Cu(acac)2 adsorbed on Al-terminated θ-CuAl2(001) precovered with 2.7 C2H5 per nm², 1.83 nm² cell, acac: acetylacetonate
functional: rev-vdW-DF2
remark: the surface itself rearranges; it may split as it lands
r_max(Cu–O), adsorbate-internal bonds: 2.23 Å